Simulation summary

DFT-r2SCAN gives the (011) surface of LaY7O12 (C2/c) a VBM depth below vacuum of 5.51 eV. r2SCAN+rVV10 gives the (010) surface of CuMgZn8S9Cl (Pmc21) a VBM depth below vacuum of 4.51 eV. DFT-r2SCAN predicts that KMg3Pd(AsO4)3(110) surface (C2/c, no. 15) has a VBM depth below vacuum of 4.29 eV. r2SCAN+rVV10 predicts that orthorhombic SiSe2(110) surface has a VBM depth below vacuum of 5.90 eV. DFT-r2SCAN gives SrSbO3(011) surface (P21/c, no. 14) a VBM depth below vacuum of 3.38 eV. DFT-r2SCAN gives the (112) surface of LiBeGaAs2 (P-4m2) a VBM depth below vacuum of 4.54 eV. DFT-r2SCAN gives Mg15Te4Se11(10-1) surface (P21, no. 4) a VBM depth below vacuum of 6.18 eV. DFT-r2SCAN gives a (210) slab of BeThO3 (beryllium thorium oxide) (Pm-3m, no. 221) a VBM depth below vacuum of 5.70 eV. DFT-r2SCAN gives Ac2MgGeO6(10-11) surface (R32, no. 155) a VBM depth below vacuum of 5.06 eV. r2SCAN+rVV10 predicts that a (100) slab of CuBeGaSe3 (copper beryllium gallium selenide) (P21, no. 4) has a VBM depth below vacuum of 5.30 eV. r2SCAN+rVV10 predicts that LiOH·H2O(110) surface (C2221, no. 20) has a VBM depth below vacuum of 6.60 eV. DFT-r2SCAN gives NaY2OF5(001) surface (I-4m2, no. 119) a VBM depth below vacuum of 4.95 eV.